Calculated properties

amorphous InGaZnO4 cooled from the melt at 3 K/ps, O atom (bonded to 2 In, 1 Ga and 1 Zn at 1.88 to 2.25 Å), pristine structure from quench run 4 / r2SCAN with semicore states (remark: such values missed their lab check; a learned potential made the glass) / ¹⁷O quadrupolar coupling constant C_Q: 2.09 MHz